Calculated properties

r2SCAN predicts that Ca2Ag4Ga3Sn (P-4m2) has a density of states at the Fermi level of 0.43 per eV per atom.
r2SCAN predicts that LaRhSn3 (P2/m) has a free-carrier plasma frequency of 3.64 eV, a square root of the mean-square Fermi velocity of 5.20 ×10⁵ m/s, an electrical resistivity times electron MFP of 21.2 ×10⁻¹⁶ Ω m², a min. plasma freq. of 2.62 eV, a max. plasma freq. of 4.25 eV and a product of bulk resistivity and mean free path (ρ0λ) along the optimal axis of 16.2 ×10⁻¹⁶ Ω m².